Simulation summary

Crystal & Symmetry & Functional & Absorption of a small sphere in water (400 to 700 nm) [μm²/μm³] & Absorption of a small sphere in water (700 to 1350 nm) [μm²/μm³] \\
\hline
Y2ScRhAl3Si2 & Amm2 & r2SCAN meta-GGA & 11 & 3.9 \\